Calculated properties

With r²SCAN, we obtain for Ta4SiC2 in Cmcm a 300 K resistivity of 8-nm-wide square nanowires calculated with the r²SCAN functional of 69.2 μΩ-cm.
Calculations on ZrPd2P2 in P-3m1 with r²SCAN yield an electrical resistivity of a square nanowire 8 nm wide at room temperature (r2SCAN, with any SOC correction) of 30.8 μΩ-cm, an electron Drude lifetime τ_D at room temperature from r2SCAN, with spin–orbit correction if any of 6.2 fs, a phonon-limited resistivity at 77 K from the Ziman formula (r2SCAN, including any spin-orbit correction) of 3.55 μΩ-cm, a plasma frequency ω_p (r²SCAN, with any spin-orbit correction) of 5.78 eV, a temperature coefficient of the phonon-limited resistivity at room temperature of 0.372 % per K and a resistivity along the most resistive direction divided by that along the least resistive (r²SCAN, any spin-orbit correction included) of 1.19.
With r²SCAN, we obtain for Sc2CoP in Amm2 a formation energy of -1.0 eV/atom.
Calculations on a (10-17) slab of Y4TeS2 in R-3m with r2SCAN+rVV10 yield an E_vac − E_F of 2.9 eV.